Task: estimate the DD-PBE0 on HSE06 geometries result for F on O's site next to N on O's site in HfZrO4 (space group Pc) (polar orthorhombic phase, Hf and Zr in alternate (001) planes, charge +1, spin 1/2, on the O site with 1 Hf and 2 Zr at a mean 2.11 Å and the O site with 2 Hf and 1 Zr at a mean 2.11 Å, about C1 symmetry, nucleus: Hf with 5 O at 2.04 to 2.20 Å, 1 N at 2.17 Å and 1 F at 2.31 Å, 2.17 Å from the atom with the most spin) (remark: this charge is never the stable one).
Answer: net spin within the atom's Voronoi cell -0.007 electrons